When Cr$_2$GeC in No. 63 is calculated with DFT (r2SCAN), the computed bandgap energy is 0.0 eV. In experiments on Cr2GeC (Cr2AlC type, P63/mmc), the band gap is 0 eV (a metal, no gap).
When ZnNiCoY$_2$LaSi$_5$S in No. 59 is calculated with DFT (r2SCAN), the enthalpy of formation is -0.9 eV/atom.